Computed values

Crystal & Symmetry & Case & Theory & Remark & Result \\
\hline
gas-phase reaction Sn(NEt2)2 → SnH(NEt2) + EtN=CHMe & - & - & r2SCAN-D4//PBE0-D3(BJ) & not checked against measurements & reaction enthalpy at 298 K 104.6 kJ/mol \\
S substituting for Ni at the metastable form of the coincidence interface of Si-terminated NiSi2(111) with N-terminated TiN(111) & - & 0.88 nm² of interface per solute atom, surface cell ratio 7:12, relative rotation 10.9°, residual TiN strain -2.8% / -2.8% & r²SCAN & not checked against measurements; an idealized interface, with no sites tried inside the TiN; the clean interface may be only metastable; the fracture surfaces are metastable; the conductor would break within itself first & free-surface segregation energy from a substitutional site in bulk NiSi2 (negative if bound) (solute on the NiSi2 fracture surface) -5.58 eV \\
gas-phase reaction Hf(NMe2)3(NSi2H6) → Hf(NMe2)3 + NSi2H6 & - & NSi2H6: disilylamido & a collision-limit estimate on ωB97M(2)//PBE0-D3(BJ) & not checked against measurements & log10 of an upper bound on the high-pressure rate constant in s⁻¹ (200 °C) -35.5; log10 of an upper bound on the high-pressure rate constant in s⁻¹ (300 °C) -25.9; log10 of an upper bound on the high-pressure rate constant in s⁻¹ (400 °C) -19.1 \\
the reaction SiF3N(CH3)2* → SiF2N(CH3)2* + F* on Si-terminated IrSi(011) (axes b < a < c) & - & - & r2SCAN+rVV10//rev-vdW-DF2 & the same calculation in rev-vdW-DF2 missed its lab check; the saddle is mainly another motion than the bond's breaking & activation barrier from the adsorbed reactant 0.16 eV; energy of the transition state relative to the gas-phase reactant -1.11 eV \\
gaseous AlH(OtBu) & - & name: (tert-butoxo)hydridoaluminium & ωB97M-V//ωB97X-D3(BJ) & not checked against measurements & vertical ionization energy 7.33 eV; adiabatic ionization energy (the cation is rearranged) 6.46 eV; vertical electron affinity 0.78 eV; adiabatic electron affinity 1.22 eV; anion vertical detachment energy 1.55 eV \\
potassium & Fm-3m & - & PBEsol + Boltzmann transport with electron-phonon scattering & - & phonon-limited resistivity at 295 K 5.19 μΩ cm; electron mean free path at 295 K, as ρλ over the phonon-limited resistivity 42.0 nm \\
Ru(0001), with a full layer of H in fcc hollows & - & C atom (in C4H10AlO; bonded to 3 H and Al) of reacted AlMe2(OiPr) (split into C4H10AlO (on Ru) and CH4 (with H from the slab, with no bond to the surface)), coverage 0.99 per nm² & PBEsol ΔSCF on r2SCAN+rVV10 geometries & not checked against measurements; other products may be lower & core-level C 1s binding-energy shift (relative to C bonded to 3 H and Al in gaseous AlMe2(OiPr), after adding the adsorbate-free surface's work function) -1.28 eV \\
gaseous Mo(CO)2 & - & name: dicarbonylmolybdenum & ωB97X-D3(BJ) & a ground state's spin is unsure & Mo-C distance (center to ligand) 1.906 Å; C-Mo-C angle 76 degrees \\
Ti2CN & I4_1/amd & Mo_i diffusion, chemically ordered alloy & r²SCAN & - & Bader charge of Mo (at the transition state) 0.88 e; magnetic moment of Mo (at the transition state) 0.0 μB; relaxation volume (at the transition state) 26.8 Å³; shortest Mo-N distance (at the transition state) 1.85 Å; shortest Mo-C distance (at the transition state) 2.03 Å; shortest Mo-Ti distance (at the transition state) 2.18 Å \\
reaction SiF2BrI(g) → SiF2Br(g) + I(g) & - & - & B2GP-PLYP-D3(BJ)//ωB97X-D3(BJ) & not checked against measurements & bond dissociation energy at 0 K 3.21 eV \\
gas-phase reaction GeH3(SMe) → GeH2 + MeSH & - & - & PBE0-D3(BJ) & not checked against measurements & reaction enthalpy at 298 K 197.9 kJ/mol; reaction entropy at 298 K and 1 bar 150 J/(mol K) \\
amorphous SiO2 with 4.1×10¹⁴ OH/cm² & - & reaction O-[C4H12NSi]* + MoCl5 → O-MoCl4* + [C4H12NSi]Cl at a full inhibitor layer of bis(dimethylamino)dimethylsilane (bound by SiMe2(NMe2)2 + H* → SiC4H12N* + C2H7N; 2.1 per nm²), lateral cell area: 1.45 nm² & optB88-vdW//r2SCAN+rVV10 & not checked against measurements; one patch of a glass that a learned potential made; the slab has a lower form & transition-state energy (relative to the separated reactants) 1.47 eV; activation barrier (from the adsorbed state) 2.50 eV; reaction energy (from the separated reactants to the adsorbed products) -0.12 eV; reaction energy (from the separated reactants to the separated products) 0.55 eV \\
non-crystalline Ga2O3 & - & O atom (bonded to 3 Ga at 1.84 to 2.03 Å) (the higher in coupling of 2 such), defect-free, melt-quenched sample 1 & LAK on r2SCAN geometries & such values missed their lab check; a learned potential made the glass & quadrupole coupling C_Q of ¹⁷O 6.15 MHz \\
free pair of neutral cobalt and krypton atoms & - & energies in the center-of-mass system, collision at zero impact parameter, lowest state found & scalar-relativistic ωB97M-V & not checked against measurements & distance of closest approach (at 1000 eV) 0.577 Å; distance of closest approach (at 3000 eV) 0.4001 Å \\
clean Ru(0001) compared with amorphous SiO2 with an OH density of 4.1 nm⁻² & - & initial uptake of tricarbonyl(trimethylenemethane)ruthenium after the inhibitor 3-hexyne (100 Pa; a layer with a one-molecule gap in each cell wherever it stays), precursor partial pressure 10 Pa & transition-state theory on r2SCAN+rVV10 (no better than guessing on published processes) & this method missed its lab check on sticking probabilities; first steps on ideal surfaces, not a film's selectivity; one patch of a glass that a learned potential made; the reference surface relaxed to a lower form; the slab has a lower form; this approach missed its lab check on selectivity; uptake on Ru(0001) is rough & log10 of the uptake rate on Ru(0001) over that on SiO2 (150 °C) -4.7 \\
RP Sr3Zr2O7 & - & (001) film at +2% biaxial strain, space group Cmc21, the ideal Ruddlesden-Popper cell's axes a ≤ b, single domain at 0 K and fixed strain & LDA & not checked against measurements & mean static permittivity 29.9; static permittivity normal to the film 16.9; static permittivity along a 36.4; static permittivity along b 36.4; static permittivity along c 16.9 \\
the gas-phase dissociative ionization e⁻ + C2H5Cl → CH2ClCH2 + H⁺ + 2 e⁻ & - & parent molecule: chloroethane & PBE0-D3(BJ)//ωB97X-D3(BJ) & - & thermochemical threshold energy at 0 K 17.78 eV \\
3-atom Cu cluster on bare Si0.5Ge0.5(100), with buckled dimers (p(2×2)) & - & best structure from the search, no reaction with the substrate & r2SCAN+rVV10 & this method missed its lab check; an atom lies within the surface & energy to detach one atom as an isolated adatom 0.59 eV \\
the reaction CH3NH* → CH2NH* + H* on Si-terminated C49-TiSi2(021) (axes a < c < b) & - & - & harmonic transition-state theory on r2SCAN+rVV10//rev-vdW-DF2 & the same calculation in rev-vdW-DF2 missed its lab check on barriers; the surface itself rearranges & log10 of the backward rate constant in s⁻¹ (300 °C, per site at unit coverages) 4.1 \\
alpha-gold monoselenide & C2/m & r2SCAN-relaxed structure, b < c < a & r2SCAN + Boltzmann transport with a constant mean free path & this method missed its lab check; without dispersion, so weakly bound layers or chains may lie too far apart; a component's sign depends on the scattering that is assumed; the bands' parts of the mean Hall coefficient nearly cancel, so unequal scattering could change even its sign; so anisotropic that a polycrystal's value can lie far from the mean; numerically unsure, as it hardly conducts in one direction & ordinary weak-field Hall coefficient at 295 K (negative if electron-like) (averaged over directions) -9.98 ×10⁻¹⁰ m³/C \\
gas-phase MgBr(NH2) fragmentation yielding MgBr and NH2 & - & - & CCSD(T)//ωB97X-D3(BJ) & not checked against measurements & bond dissociation energy at 0 K 3.57 eV \\
rhodium silicide & Pnma & freestanding [010]-oriented nanowire, 0.75 nm in diameter,, 10-atom Rh5Si5 repeat unit, axial transport at 300 K, atomic-sphere projection & r²SCAN & magnetic here, unlike the bulk, perhaps spuriously; functionals differ widely on its moments; its moments gain little, and may vanish with more k-points & share of the ballistic conductance (on the undercoordinated atoms) 85.0 % \\
free pair of neutral sulfur and zirconium atoms & - & most stable electronic state found, E = 0 for the dissociated atoms & scalar-relativistic r2SCAN & not checked against measurements; r2SCAN's free Zr atom has a configuration that isn't the lowest in CCSD(T) & interaction energy (1.5 Å apart) 9.696 eV; interaction energy (1.6 Å apart) 3.875 eV; interaction energy (1.8 Å apart) -2.682 eV; interaction energy (2 Å apart) -5.283 eV \\
silicon & - & Cr_i-Ge_Si pair, charge +1, spin 5/2, about C2v symmetry, nucleus: Si with 3 Si at 2.33 to 2.41 Å, 1 Ge at 2.46 Å and 1 Cr at 2.49 Å, 2.49 Å from the atom with the most spin, mean of 2 alike & HSE06 & the isotropic part lacks core polarization & isotropic ²⁹Si hyperfine coupling a 8.26 MHz; axial ²⁹Si hyperfine coupling b (A∥ = a + 2b) 0.67 MHz \\
free pair of neutral iodine and cesium atoms & - & lowest-energy electronic state found & scalar-relativistic r2SCAN & - & highest occupied orbital energy (2.4 Å apart) -4.10 eV; highest occupied orbital energy (2.6 Å apart) -4.57 eV; highest occupied orbital energy (2.8 Å apart) -4.81 eV \\
gallium nitride & - & point defect Si_Ga, in the q = +1 charge state & HSE06 & - & distance from Si to N (the 4 nearest N) 1.79 Å; stretching force constant between Si and N (the 4 nearest N) 11.1 eV/Å² \\
Al(CH3)3 adsorbed on Al/Ni-terminated NiAl(110) precovered with 0.6 iPr-amd per nm² & - & 1.64 nm² cell, iPr-amd: N,N'-diisopropylacetamidinate & optB88-vdW//rev-vdW-DF2 & the same calculation in rev-vdW-DF2 missed its lab check on clean surfaces; the clean surface's cell may differ in width & change in adsorption energy from the clean surface (positive if weaker) -0.09 eV \\
an extra Pd atom in amorphous Ru50Ta50 & - & relaxed from the largest voids, mean over sites & r²SCAN & not checked against measurements; a learned potential made the glass; other atoms move most in some hops & solution energy at the easiest hop's saddle (against bulk Pd) 1.21 eV \\
perovskite BaTiO3 & - & (001) film clamped to the lattice of SrRuO3, space group P4mm, pseudocubic axes a ≤ b & PBEsol & not checked against measurements & lattice constant a 3.900 Å; lattice constant b 3.900 Å; lattice constant c 4.132 Å; volume per formula unit 62.85 Å³; mean bond angle at the anions that join octahedra 172.9 degrees \\
Si-terminated PtSi(011) slab with Ag substituted at one Si site 1.9 Å below the surface & - & lattice parameters b < a < c & rev-vdW-DF2 & - & height of Ag above the clean surface's top atoms -2.05 Å; displacement of Ag from the lattice site 0.22 Å; distance from Ag to the nearest Si 2.63 Å; distance from Ag to the nearest Pt 2.66 Å; Bader charge of Ag 0.02 e; largest displacement of a host atom 0.35 Å \\
P42/nmc HfO2 containing 6.25 cation% La, 3.12 cation% Ce and compensating vacancies on 1.56% of O sites & - & 0 GPa, Hf29La2CeO63 quasirandom supercell, single configuration & r2SCAN+rVV10 & the tetragonal cell is distorted, and is tetragonal only on average & effective coordination number of La 7.9; mean bond length of La 2.443 Å; effective coordination number of Hf 6.7; mean bond length of Hf 2.136 Å; effective coordination number of Ce 7.5; mean bond length of Ce 2.334 Å \\
Sc(cyclo[CCHCHCHCH]) adsorbed on Al/Sc-terminated Al3Sc(111) & - & - & RPBE//rev-vdW-DF2 & the same calculation in rev-vdW-DF2 missed its lab check & formation energy (against Sc(s), CH4(g) and H2(g)) 5.50 eV \\